| Compound | Case | Theory | Remark | net Cu atom uptake per ALD cycle at 200 °C [atoms/nm²] |
|---|---|---|---|---|
| thermal ALD of Cu on Cu(111) from Cu(acac)2, then chd | doses: 10 Pa for 2 s then 100 Pa for 10 s, with 5 s purges, acac: acetylacetonate, chd: 1,3-cyclohexadiene | a mean-field microkinetic model on optB88-vdW//rev-vdW-DF2 (worse than guessing on published processes) | this model missed its lab check; the precursor already loosens a ligand as it lands; the model has no sink for the precursor's carbon, so any that stays limits growth; no growth of Cu; that may be false, as this functional puts deposition too far uphill; a gap in growth may be false, as a full layer can jam in the model | 0.026 |